| Compound | Symmetry | System | Method | Remark | Result |
|---|---|---|---|---|---|
| hydroxylated MgO(111), with 13.1 bridging OH per nm² | - | band of the Hf-O stretch of O bonded to Hf and three Mg (mixed with the Mg-O stretch of O bonded to Hf and three Mg; skeletal bend at Mg bonded to six O; one mode per cell) at the reacting site after the step O-H* + HfCl4 → O-HfCl3* + HCl, 0.9 nm² cell | rev-vdW-DF2 | such values missed their lab check in r2SCAN+rVV10; the product may have lower forms | ν̃_harm 697 cm⁻¹ |
| B_Si near the SiO2/Si3N4 interface | - | site with 1 N and 3 O neighbors in amorphous SiO2, 0.8 Å away from interface 2 | HISS | one site in one model; the same calculation in HSE06 missed its lab check | effective correlation energy U_eff at charge state 0 1.03 eV |
| rutile (TiO2) | - | Os atom occupying a Ti lattice site (Os(Ti)), charge +1, spin 3/2, about D2h symmetry, nucleus: Ti with 6 O at 1.91 to 2.01 Å, 3.6 Å from the atom with the most spin, mean of 4 alike | DD-PBE0 on HSE06 geometries | - | site spin magnetisation (Voronoi-cell integration) 0.014 electrons |
| rutile GeO2 | P4_2/mnm | interstitial Pd (Pd(i)), μ_i = μ_i(pure element) for every species | r2SCAN with HSE06 band edges | a lower state may be missing; not checked against measurements | defect formation energy E^f for a mid-gap Fermi level 5.80 eV; thermodynamically stable charge state at E_F = E_VBM + E_g/2 2 e |
| RuTi | Pm-3m | oxygen trapped by the ruthenium vacancy, O coordination: 1 Ru + 4 Ti | r2SCAN+rVV10 on rescaled r2SCAN geometries | not checked against measurements | E_b of interstitial O to the vacancy (no ZPE, E_b > 0 for attraction) 2.61 eV; vacancy trap binding energy for the oxygen interstitial (attraction positive, r2SCAN ZPVE included) 2.61 eV |
| a-In-Zn-O (cation ratio In:Zn = 5:1) | - | O atom (of a hydroxyl; neighbours In at 2.16 Å (which has 6 O), In at 2.25 Å (5 O); H at 0.981 Å; 0.98 Å from the defect) at interstitial H (charge +1; as a hydroxyl; nearest metals In at 2.6 Å, In at 2.6 Å, In at 2.6 Å, In at 2.8 Å and In at 3.4 Å) | r2SCAN with a full core hole | such values missed their lab check; a learned potential made the glass | ΔE_onset (O K-edge XAS, relative to the same atom without the defect) 2.16 eV; ΔE_centroid (O K-edge XAS, relative to the same atom without the defect) 1.32 eV |
| tetragonal rutile SnO2 | - | Cu atom occupying a Sn lattice site (Cu(Sn)), total magnetization (μB): 2 for q = -1, 1 for q = -2 | HISS | such barriers missed their lab check, and real ones can be far lower | classical barrier to electron trapping by the defect in charge state -1, from configuration-coordinate curves 0.05 eV; non-radiative electron-capture barrier by Marcus theory, starting from charge state -1 0.06 eV; classical thermal barrier for hole capture from the 1D configuration-coordinate model, starting charge state -2 0.94 eV; hole capture barrier from Marcus theory (initial charge state -2) 0.72 eV |
| ZnTe (space group F-43m) doped with 5.6×10²⁰ cm⁻³ I occupying 3.12% of the Te sublattice | - | periodic doping, neutral charge state, lattice vectors held at pristine r2SCAN+rVV10 values, SOC off | TASK on r2SCAN geometries | not checked against measurements; the sampled k-points may miss some valleys | E_F relative to the CB edge 0.484 eV |